Calculated properties

## NaLiInF5 in C2/c, no. 15
r2SCAN meta-GGA results
distance to the next valence band: 0.00 eV

## Li2TlBiCl6 in R-3, no. 148
r²SCAN+rVV10 results
distance to the next valence band: 1.12 eV

## gugiaite (Ca2BeSi2O7)
r2SCAN meta-GGA results
distance to the next valence band: 0.00 eV

## C7H8N2 in I-4, no. 82
r²SCAN+rVV10 results
distance to the next valence band: 0.00 eV

## RbTl2ZnCl5 in I4/mcm, no. 140
r²SCAN+rVV10 results
distance to the next valence band: 0.00 eV

## Rb3CeAc3O8 in R-3m, no. 166
r2SCAN meta-GGA results
distance to the next valence band: 0.00 eV

## CsRbSiOSeS in C2/m, no. 12
r²SCAN+rVV10 results
distance to the next valence band: 0.00 eV

## LiH3As2O7 in C2/m, no. 12
r2SCAN meta-GGA results
distance to the next valence band: 0.01 eV

## KNa2SbF6 in R3, no. 146
r2SCAN meta-GGA results
distance to the next valence band: 2.04 eV

## K4TlCl5 in Immm
r²SCAN+rVV10 results
distance to the next valence band: 1.31 eV

## Ag3SeF in P2_1/c, no. 14
r2SCAN meta-GGA results
distance to the next valence band: 0.00 eV

## Rb3Ho2ErTe6 in C2/m, no. 12
r²SCAN+rVV10 results
distance to the next valence band: 0.00 eV

## LaAlO3 in Cmcm
r2SCAN meta-GGA results
distance to the next valence band: 0.04 eV

## FrRbAs3 in Fmmm
r²SCAN+rVV10 results
distance to the next valence band: 0.69 eV

## K3TcH8 in I-42m, no. 121
r2SCAN meta-GGA results
distance to the next valence band: 2.33 eV

## Sr6HfO8 in Fm-3m, no. 225
r2SCAN meta-GGA results
distance to the next valence band: 0.00 eV

## SrSbO3 in P2_1/c, no. 14
r2SCAN meta-GGA results
distance to the next valence band: 0.00 eV

## CeGe2O6 in C2/c, no. 15
r2SCAN meta-GGA results
distance to the next valence band: 0.02 eV

## RbCdP in P-6m2, no. 187
r²SCAN+rVV10 results
distance to the next valence band: 0.00 eV

## C16H18N4O2 in P-1, no. 2
r²SCAN+rVV10 results
distance to the next valence band: 0.01 eV

## C16H21AlClN in P-1
r²SCAN+rVV10 results
distance to the next valence band: 0.04 eV

## FrLi2As in Pmmn, no. 59
r²SCAN+rVV10 results
distance to the next valence band: 0.12 eV

## SrAg2TiF8 in P2/m, no. 10
r2SCAN meta-GGA results
distance to the next valence band: 0.21 eV

## BaAg2F8 in I422, no. 97
r2SCAN meta-GGA results
distance to the next valence band: 0.10 eV

## Rb3NaCe3Se8 in R-3m
r²SCAN+rVV10 results
distance to the next valence band: 0.02 eV

## IrSi3P3 in P21
r2SCAN meta-GGA results
distance to the next valence band: 0.00 eV

## LaInOSe2 in Aem2
r2SCAN meta-GGA results
distance to the next valence band: 0.00 eV

## Rb5TlI6 in C2/m, no. 12
r²SCAN+rVV10 results
distance to the next valence band: 0.35 eV

## RbTi3NbO9 in Pmn2_1, no. 31
r2SCAN meta-GGA results
distance to the next valence band: 0.00 eV

## Fr2ZrS3 in Cmcm, no. 63
r²SCAN+rVV10 results
distance to the next valence band: 0.03 eV

## AgBiGe2S6 in C2/c, no. 15
r2SCAN meta-GGA results
distance to the next valence band: 0.11 eV

## AlGeF5 in Immm
r2SCAN meta-GGA results
distance to the next valence band: 2.03 eV